| compound | system | method | remark | result |
|---|---|---|---|---|
| SiO2(101) in the α-cristobalite phase functionalized with Si-H groups at 4.9 nm⁻² | reaction Si-H* + Ru(PhEt)(Et-chd) → Si-Ru(PhEt)(Et-chd·H)* (Ru(PhEt)(Et-chd) = (1-ethyl-1,4-cyclohexadiene)(ethylbenzene)ruthenium), A = 1.63 nm² per cell | rev-vdW-DF2//r2SCAN+rVV10 | r2SCAN+rVV10 missed its lab check on barriers; a lower path may exist | activation energy from the adsorbed state 1.61 eV; ETS relative to the separated reactants 1.01 eV |
| pristine (100) surface of TiN | reaction SiMe2(nOct)(NMe2) → C12H28NSi* + H* (by C-H scission, on the surface's metal atoms; SiMe2(nOct)(NMe2) = (dimethylamino)dimethyl(octyl)silane), A = 1.78 nm² per cell | rev-vdW-DF2//r2SCAN+rVV10 | r2SCAN+rVV10 missed its lab check on barriers; crowded by its periodic images | activation energy from the adsorbed state 1.81 eV; ETS relative to the separated reactants 0.26 eV |
| bare W(110) | reaction [C2H3O2]* + Hf(MeCp)2Me2 → Me* + [C2H3O2]Hf(MeCp)2Me* (Hf(MeCp)2Me2 = dimethylbis(methylcyclopentadienyl)hafnium) at a full inhibitor layer of acetic acid (bound by AcOH → C2H3O2* + ½ H2; 7.4 per nm²), less one molecule per cell,, 1.48 nm² cell | optB88-vdW//r2SCAN+rVV10 | not checked against measurements; from a constrained structure, not a true saddle; its electronic state is in doubt | activation energy from the adsorbed state 4.47 eV |
| β-Si3N4(0001) with 6.0 × 10¹⁴ cm⁻² OH and 6.0 × 10¹⁴ cm⁻² NH | reaction O-H* + Ru(C6H6)(chd) → O-Ru(C6H6)(chd·H)* (Ru(C6H6)(chd) = (benzene)(1,3-cyclohexadiene)ruthenium), A = 1.50 nm² per cell | ωB97M-V//r2SCAN+rVV10 | r2SCAN+rVV10 missed its lab check on barriers; a lower path may exist; the saddle may be that of another motion; the slab has a lower form | activation energy from the adsorbed state 0.83 eV; ETS relative to the separated reactants -0.04 eV |
| amorphous Al2O3 with 7.2 OH/nm² | reaction [C6H5FN]* + MoCl5 → Cl* + [C6H5FN]MoCl4 at a full inhibitor layer of FC6H4NH2 (bound by FC6H4NH2 + OH* → C6H5NF* + H2O; 3.6 per nm²), A = 1.11 nm² per cell | rev-vdW-DF2//r2SCAN+rVV10 | not checked against measurements; from a constrained structure, not a true saddle; one patch of a glass that a learned potential made; the adsorbed precursor is ionized, so this holds only at about one per cell; the constraint may raise the top; the slab has a lower form | activation energy from the adsorbed state 1.42 eV |
| amorphous HfO2 with 6.7 OH/nm² | reaction O-H* + Si2H6 → O-SiH3* + SiH4, A = 1.19 nm² per cell | ωB97M-V//r2SCAN+rVV10 | r2SCAN+rVV10 missed its lab check on barriers; one patch of a glass that a learned potential made | activation energy from the adsorbed state 1.07 eV; ETS relative to the separated reactants 0.40 eV |
| Si(100)-(2×1), with one NH2 and one H on each dimer, and every NH2 on the same side of the row | reaction Si-H* + RuO4 → Si-(RuO4·H)*, 1.18 nm² cell | optB88-vdW//r2SCAN+rVV10 | r2SCAN+rVV10 missed its lab check on barriers; a lower path may exist; a lower, reacted state exists; an electron probably moves on adsorption | activation energy from the adsorbed state 0.10 eV |
| bare Ru(0001) slab | reaction C7H15F3NSi* → CH2* + C6H13F3NSi* at a full inhibitor layer of (dimethylamino)dimethyl(3,3,3-trifluoropropyl)silane (bound by SiMe2(C2H4CF3)(NMe2) → SiC7H15NF3* + ½ H2; 1.9 per nm²), A = 1.57 nm² per cell | rev-vdW-DF2//r2SCAN+rVV10 | r2SCAN+rVV10 missed its lab check on layers' densities and losses | Ea 0.18 eV |
| Si0.5Ge0.5(100)(2×1) at 1 ML H coverage (one H on each dimer atom) | reaction Si-H* + SiCl4 → Si-Cl* + SiHCl3, A = 1.22 nm² per cell | ωB97M-V//r2SCAN+rVV10 | r2SCAN+rVV10 missed its lab check on barriers; one random arrangement of the alloy | activation energy from the adsorbed state 1.75 eV; ETS relative to the separated reactants 1.32 eV |
| bare Co(0001) slab | reaction HfCp2Me2 → Hf(C5H5)2Me* + Me* (HfCp2Me2 = bis(cyclopentadienyl)dimethylhafnium), A = 0.84 nm² per cell | optB88-vdW//r2SCAN+rVV10 | r2SCAN+rVV10 missed its lab check on barriers; an approximate top, which may be no true saddle; crowded by its periodic images | activation energy from the adsorbed state 0.30 eV; ETS relative to the separated reactants -0.74 eV |